When the tetragonal Hf3Si (001) surface (P42/n) is calculated with r²SCAN+rVV10, the work function is 4.04 eV.
When the (10-12) surface of Ti2SiN (P63/mmc) is calculated with r2SCAN, the work function is 3.58 eV.